{"formula": "monoclinic HfO2", "sg": "P21/c", "case": "complex formed by Hf-site Sc and a Cu interstitial (Sc_Hf–Cu_i), charge -1, spin 1/2, about C1 symmetry, nucleus: Sc with 7 O at 2.11 to 2.31 Å and 1 Cu at 2.58 Å, part of the defect, 2.58 Å from the atom with the most spin", "xc": "DD-PBE0 on HSE06 geometries", "remark": "not checked against measurements; this charge is never the stable one; the sign means little, as η is near 1", "quadrupole coupling eQVzz/h of ⁴⁵Sc [MHz]": 10.5}
{"formula": "4H-SiC", "sg": "P63mc", "case": "complex formed by Si-site Sc and antisite Si on the C sublattice (Sc_Si–Si_C), 4H polytype, charge 0, spin 1/2, on the quasi-cubic site of C and the quasi-cubic site of Si, about C3v symmetry, nucleus: Sc with 4 C at 2.07 to 2.28 Å and 4 Si at 2.53 to 2.63 Å, part of the defect, 2.53 Å from the atom with the most spin", "xc": "DD-PBE0 on HSE06 geometries", "remark": "not checked against measurements", "quadrupole coupling eQVzz/h of ⁴⁵Sc [MHz]": -28.5}